Calculated properties

With revPBE, we obtain for the (010) polar orthorhombic HfO2 surface (Pca21) (thickness t = 10.0 Å) an ionization potential (IP) of 7.02 eV.
With PBE, we obtain for the (11-20) surface of MnCo (P-6m2) (7.3 Å film) (remark: doubtful: it includes the strain energy of another functional's geometry) a surface energy of 3.37 J/m^2.
Calculations on the (0001) dhcp Co surface (thickness t = 13.9 Å) with AM05 yield a magnetization M of 1.59 μB per atom.
With PBE+D3(BJ), we obtain for a neutral tin-site vacancy in rutile SnO2 (24 atoms per supercell) a total spin magnetic moment of the cell of 3.997 μ_B and a maximum local spin moment of 0.406 μ_B.
With r²SCAN+rVV10, we obtain for a (001) slab of lutetium niobium oxide (LuNbO4) (P2/c) (thickness t = 5.2 Å) (remark: doubtful: it includes the strain energy of another functional's geometry) a surface energy of 1.21 J/m^2.
With PBEsol, we obtain for magnesium mercury zinc oxide (MgHg2Zn3O6) (C2) a mixing energy relative to MgZnO2 and HgZnO2 in the P-4m2 structure of 11.34 meV per atom.
With rigid-ion Morse (force field), we obtain for SnGeO4 (I41/a) an atomic volume of 10.9 Å^3/atom.
With r2SCAN, we obtain for the (111) surface of TaRu3 (Pm-3m) (6.7 Å film) an E_vac − E_F of 4.76 eV.
Calculations on a (010) slab of mercury phosphide (HgP4) (P21/c) (thickness t = 13.0 Å) with r2SCAN yield an electron affinity (EA) of 4.40 eV.
Calculations on Hf4CN (Cmmm) with rSCAN yield a density of electronic states g(E) within roughly 0.4 eV on either side of the Fermi level of 0.429 states/eV per atom.
With PBE, we obtain for a sheet of TiSnPtSe6 (Cm) (1 layer) an ionization potential (IP) of 5.30 eV.
With PBEsol, we obtain for indium-site lead in scandium indium gallium oxide (ScInGa2O6) (R3) (1 out of 4) a lattice parameter a of 5.241 Å, a cell length c of 13.93 Å, a mean distance between the dopant and its 6 nearest neighbours of 2.328 Å and an atomic volume change ΔΩ/Ω_0 of 1.465 %.
Calculations on zircon-type HfSiO4 with HSE06 yield a calculated bandgap energy of 7.28 eV. In the lab, HfSiO4 (amorphous) shows a band gap of 6.0 eV.
Calculations on ordered PbSi1.5Ge2.5 (C2) with r²SCAN+rVV10 (remark: doubtful: it includes the strain energy of another functional's geometry) yield an enthalpy of formation of 0.16 eV per atom.
With WC, we obtain for nitrogen-site carbon in hafnium tungsten nitride (HfWN2) (P-6m2) (1 out of 18) (remark: doubtful: it includes the strain energy of another functional's geometry) a substitutional energy of 1.05 eV.
With PBE, we obtain for the (110) BN surface (F-43m) (thickness t = 16.6 Å) an ionization potential (IP) of 6.69 eV.
With RPBE, we obtain for a neutral silicon antisite on the carbon site (next to 1 Si and 3 Ti) in TiSiC2 (R3m) (-1% biaxial epitaxial strain on (0001) (ordered-phase indexing), 64-atom simulation cell, elemental phases as reference) (remark: doubtful: it includes the strain energy of another functional's geometry) an energy of formation of 3.91 eV.
Calculations on the (100) surface of LaAgAl3 (I4mm) (13.1 Å film) with PET-MAD-S 1.6 (machine-learned potential) yield a surface energy of 1.19 J/m^2.
With PBE, we obtain for NbYBe2SiGe (P3m1) a lattice parameter a of 3.766 Å and a cell length c of 7.481 Å.
Calculations on zinc hafnium tin oxide (Zn2HfSnO6) (R3) with PBEsol yield a lattice parameter a of 5.273 Å, a cell length c of 14.18 Å, a calculated density of 7.646 g/cc, an average nearest-neighbor distance ⟨d_NN⟩ of 2.000 Å and an average distance from Zn to its 3 nearest neighbors of 1.989 Å.
Calculations on O substituting for N in V3GeN (Cmcm) (1 in 6) with PBEsol yield a density of electronic states g(E) within roughly 0.4 eV on either side of the Fermi level of 0.790 states/eV per atom.
With revTPSS, we obtain for manganese boride (MnB2) (P6/mmm) a density of electronic states g(E) within roughly 0.4 eV on either side of the Fermi level of 0.226 states/eV per atom and a maximum local spin moment of 2.306 μ_B. In experiments on it, the ordered moment is 2.6 μB (for Mn, 77 K).
Calculations on sulfur-site phosphorus (next to 3 Ta) in tantalum tungsten sulfide (TaWS4) (P-6m2) (1 out of 16) with PBEsol (remark: doubtful: it includes the strain energy of another functional's geometry) yield a substitutional energy of 2.21 eV.
Calculations on a (100) slab of Ag-In compound AgIn (C2/m) (thickness t = 7.2 Å) with WC (remark: doubtful) yield a density of electronic states g(E) within roughly 0.2 eV on either side of the Fermi level of 0.475 states/eV per atom.
Calculations on hafnium zirconium titanium sulfide (Hf2ZrTi2S10) (C2) with PBE+D3(BJ) yield a mean interlayer distance of 5.653 Å.
With r2SCAN, we obtain for chalcopyrite ZnGeAs2 (I-42d) a calculated bandgap energy of 0.58 eV. In the lab, it shows a band gap of 1.15 eV (chalcopyrite, 300 K).
With PBE, we obtain for the (001) delta-TiN surface (thickness t = 19.1 Å) an average nearest-neighbor distance ⟨d_NN⟩ of 2.088 Å, a slab thickness d between the centres of the outermost atoms of 17.10 Å and a shortest interatomic distance d_min of 1.984 Å.
With PBE, we obtain for a neutral N vacancy (site 2 of 2) in β-Si3N4 (P63/m) (28-atom cell) (remark: doubtful) a total spin magnetic moment of the cell of 0.440 μ_B and a maximum local spin moment of 0.062 μ_B.
With LDA, we obtain for the (11-20) Si3CGe2 surface (P3m1) (thickness t = 9.1 Å) a density of electronic states g(E) within roughly 0.2 eV on either side of the Fermi level of 0.166 states/eV per atom.
With PBE, we obtain for nitrogen-site sulfur (site 2 of 4) in ordered Ge1.5Si1.5N4 (C2) (1 out of 16) (remark: doubtful: it includes the strain energy of another functional's geometry) a substitutional energy of 3.31 eV.
Calculations on the (110) rock-salt LaTe surface (thickness t = 6.8 Å) with rVV10 (remark: doubtful: it includes the strain energy of another functional's geometry) yield a surface energy of 0.87 J/m^2.
With PBEsol, we obtain for a (010) slab of hafnium zirconium nickel phosphide (HfZrNiP) (P21/m) (thickness t = 7.2 Å) (remark: doubtful: it includes the strain energy of another functional's geometry) a surface energy of 2.29 J/m^2.